Computed values

crystal; symmetry; method; energy at which direct absorption first reaches 1 per micrometre [eV]; calculated blueshift of the absorption onset from the bandgap [eV]; energy at which direct absorption first reaches 10 per micrometre [eV]; 589 nm absorption coefficient due to k-conserving transitions [per μm]; ideal PCE at 0.5 μm absorber thickness (direct transitions only) [%]
LiPb2IO6; C2/m, #12; r²SCAN shifted to the HSE06 gap + spin-orbit coupling; 3.98; 0.03; 4.44; 0.00; 0.0
Ba3Ga4O9; P-1, #2; r²SCAN shifted to the HSE06 gap; 4.94; 0.26; 5.67; 0.00; 0.0
BiMgS2Br; C2/m, #12; r²SCAN shifted to the HSE06 gap; 3.16; 0.14; 3.52; 0.00; 2.9
KVO2(SO4); P212121; r²SCAN shifted to the HSE06 gap; 3.30; 0.04; 3.86; 0.00; 1.9
AgZnCrF6; P-31c; r²SCAN+U shifted to the HSE06 gap; 4.90; 0.26; 4.98; 0.00; 0.0
SrMg3Br8; R-3m, #166; r²SCAN+rVV10 shifted to the HSE06 gap; 5.24; 0.12; 6.25; 0.00; 0.0
LiInSiF6; P312, #149; r²SCAN shifted to the HSE06 gap; 5.07; 0.20; 5.09; 0.00; 0.0
Sr(N3)Cl; P2_1/m, #11; r²SCAN shifted to the HSE06 gap; 5.79; 0.20; 6.02; 0.00; 0.0
Ra2VBr6; P2_1/c, #14; r²SCAN+U+rVV10 shifted to the HSE06 gap; 5.10; 0.95; 5.89; 0.00; 0.0
RbIn2NpBr6; R3, #146; r²SCAN+rVV10 shifted to the HSE06 gap; 4.53; 0.99; 4.79; 0.00; 0.2
Rb2ZrSi2O7; P2_1/m, #11; r²SCAN shifted to the HSE06 gap; 6.61; 0.33; 6.91; 0.00; 0.0
RbBi2Cl7; Cmmm, #65; r²SCAN+rVV10 shifted to the HSE06 gap; 2.95; 0.30; 3.07; 0.00; 4.5
RbOCN; Ima2; r²SCAN shifted to the HSE06 gap; 6.88; 0.73; 7.87; 0.00; 0.0
YIn4Br7; C2/m; r²SCAN+rVV10 shifted to the HSE06 gap; 2.97; 0.37; 3.11; 0.00; 4.2
Y2O2Se (yttrium oxyselenide); P6_3/mmc, #194; r²SCAN shifted to the HSE06 gap; 3.76; 0.67; 4.75; 0.00; 0.6
NbO(PO4) (niobyl phosphate); Pnma, #62; r²SCAN shifted to the HSE06 gap; 4.96; 0.11; 5.29; 0.00; 0.0